When orthorhombic Nb$_5$W$_3$ (Cmmm, No. 65) is calculated with r2SCAN meta-GGA, the magnetic moment is 0.00 μB/atom.
We ran r2SCAN meta-GGA on monoclinic Ni$_4$Sn$_3$Si (P2$_1$/m, No. 11) and found that its magnetic moment is 0.00 μB/atom.
We ran r2SCAN meta-GGA on tetragonal magnesium cyanamide (MgCN$_2$) (I$\bar{4}$2d, No. 122) and found that its magnetic moment is 0.00 μB/atom.
We ran GGA-PBEsol on trigonal La$_6$Ir$_2$Pt (P$\bar{3}$1m, No. 162) and found that its magnetic moment is 0.00 μB/atom.
We ran HSEsol on rhombohedral La$_4$Ti$_3$O$_{12}$ (R$\bar{3}$, No. 148) and found that its magnetic moment is 0.00 μB/atom.
We ran r2SCAN meta-GGA on hexagonal Zr$_2$SbN$_2$ (P6$_3$/mmc, No. 194) and found that its magnetic moment is 0.00 μB/atom.
When monoclinic CaMg$_7$Ga$_{16}$Te$_{16}$Se$_{16}$ (C2, No. 5) is calculated with HSEsol, the magnetic moment is 0.00 μB/atom.
We ran r2SCAN meta-GGA on orthorhombic TaGe (Pnma, No. 62) and found that its magnetic moment is 0.00 μB/atom.
We ran HSE06 hybrid DFT on triclinic Ag$_{16}$Ge$_7$SiO$_{24}$ (P1, No. 1) and found that its magnetic moment is 0.00 μB/atom.
When trigonal Bi$_2$Ge$_2$S$_5$ (P$\bar{3}$m1, No. 164) is calculated with r2SCAN+rVV10, the magnetic moment is 0.00 μB/atom.
When cubic Tb$_4$FeGa$_6$Ge$_6$ (Im$\bar{3}$m, No. 229) is calculated with r2SCAN meta-GGA (remark: 4f moments left out), the magnetic moment is 0.00 μB/atom.
We ran r2SCAN meta-GGA on Dy2RuGe2 (C2/m) (remark: 4f moments left out) and found that its magnetic moment is 0.00 μB/atom.